{"formula": "YbCrMnBi2", "sg": "P3m1", "case": "+3% biaxial strain in the (0001) plane", "xc": "SCAN", "remark": "4f moments left out", "D(E) averaged from about 0.2 eV below to about 0.2 eV above EF [states/eV per atom]": 0.461, "spin polarization near the Fermi level [%]": -50.23, "maximum atom-resolved spin moment [μB]": 4.259}